4H-carborundum, substitutional O on the C site paired with substitutional B on the C site (O_C–B_C), 4H polytype, charge 0, spin 1/2, on the hexagonal site of C and the quasi-cubic site of C, about Cs symmetry, nucleus: C with 4 Si at 1.87 to 1.89 Å, 4.62 Å from the atom with the most spin by PBEsol on HSE06 geometries -> carbon-13 contact hyperfine coupling 15.2 MHz, anisotropic ¹³C HFC A_aniso (A∥ = A_iso + 2A_aniso) 1.77 MHz, Voronoi atomic spin population ρ 0.018 electrons